compound	space group	system	theory	remark	result
non-crystalline In-Ga oxide of metal composition In:Ga = 1:2	-	Ga atom (neighbours O at 1.81, 1.84, 1.86 and 1.90 Å; nearest metal Ga at 2.70 Å; 3.43 Å from the defect) at an O vacancy (charge +2; the missing O was bonded to 1 In and 2 Ga; nearest metals Ga at 2.1 Å, In at 2.1 Å, Ga at 2.2 Å, Ga at 2.6 Å and Ga at 3.4 Å)	r²SCAN ΔSCF	not checked against measurements; a learned potential made the glass; without the cell's charged background, about 0.2 eV higher per unit of positive charge	Ga 2p BE shift vs. mean Ga BE of the defect-free film 0.41 eV
non-crystalline In-Ga oxide of metal composition In:Ga = 1:5	-	Ga atom (neighbours O at 1.85, 1.86 and 1.87 Å; H at 1.55 Å; nearest metal Ga at 3.04 Å; 1.55 Å from the defect) at an O vacancy holding one H (charge +1; as H on metal; the missing O was bonded to 3 Ga; nearest metals Ga at 1.9 Å, Ga at 2.1 Å, Ga at 2.4 Å, Ga at 3.4 Å and Ga at 3.6 Å)	LAK ΔSCF on r²SCAN geometries	not checked against measurements; a learned potential made the glass; includes a lasting rearrangement of the glass; without the cell's charged background, about 0.2 eV higher per unit of positive charge	Ga 2p BE shift vs. mean Ga BE of the defect-free film -0.38 eV
β-Ga2O3	C2/m	Pt on Ga's site, charge +1, on the Ga site with 6 O at 1.94 to 2.07 Å, atom: Ga with 6 O at 1.91 to 2.13 Å, 3.1 Å from the defect	PBEsol ΔSCF on r²SCAN geometries	such values missed their lab check, which had only other elements	Ga 2p BE shift referenced to the same crystallographic site in the pristine host 0.39 eV; Ga 2p core-level binding energy shift relative to the average over Ga sites in the perfect crystal 0.33 eV